Task: estimate the PBEsol result for Hf2Ta2CN3 (P4mm).
Answer: V/N 11.1 Å³/atom